First-principles data

Formula  Space group  Case  Theory  Result
Ti2TaNbRu4  P4/mmm  1 + 1 superlattice  DFT (PBEsol)  mass density 10.87 g/cm3; average nearest-neighbor distance 2.650 angstrom; unit-cell parameter a 3.061 angstrom; cell length c 12.62 angstrom; mean separation ⟨d⟩ between tantalum and its 14 closest neighbors 2.869 angstrom; mean separation ⟨d⟩ between niobium and its 14 closest neighbors 2.895 angstrom
Al2B2N2AsP  P-6m2, No. 187  2/2 SL  PBE+D3(BJ)  mass density 3.000 g/cm3; average nearest-neighbor distance 1.855 angstrom; unit-cell parameter a 3.205 angstrom; cell length c 26.07 angstrom; mean separation ⟨d⟩ between arsenic and its 3 closest neighbors 1.869 angstrom; mean separation ⟨d⟩ between phosphorus and its 3 closest neighbors 1.850 angstrom
CoPtPdNi  Pmmm, No. 47  -  DFT (PBEsol)  mass density 13.63 g/cm3; average nearest-neighbor distance 2.599 angstrom; unit-cell parameter a 3.591 angstrom; lattice constant b 3.757 angstrom; cell length c 3.785 angstrom; mean separation ⟨d⟩ between cobalt and its 12 closest neighbors 2.625 angstrom
CdZnSe2  P63mc, No. 186  -  DFT (PBE)  mass density 5.231 g/cm3; average nearest-neighbor distance 2.538 angstrom; unit-cell parameter a 4.208 angstrom; cell length c 13.90 angstrom; mean separation ⟨d⟩ between cadmium and its 4 closest neighbors 2.650 angstrom